According to r2SCAN with HSE06 band edges, a substitutional Co impurity at the Zr site (Co_Zr) in t-ZrO2 (in the growth environment that most promotes this defect) (remark: further charges may be stable) has an E_f(q = -3, E_F = E_VBM) of 12.38 eV.

According to r2SCAN with HSE06 band edges, a substitutional Li impurity at the Sr site (Li_Sr) in alpha-SrAl2O4 (2a (0.2, 0, 0.03), allowed μ_i giving the lowest defect ΔH_f) (remark: further charges may be stable) has an E_f(q = 0, E_F = E_VBM) of 2.40 eV and an E_f(q = -1, E_F = E_VBM) of 4.08 eV.